Simulation summary

According to r²SCAN, InSn4 (Immm) has an imaginary part of the interband dielectric function at 3 eV of 8.0 and an imaginary part of the interband dielectric function at 5 eV of 1.3.
At the r²SCAN level, Zr2CS (R3m) shows a R at λ = 450 nm of 34 %, a R at λ = 550 nm of 40 %, a R at λ = 633 nm of 45 % and a R at λ = 650 nm of 46 %.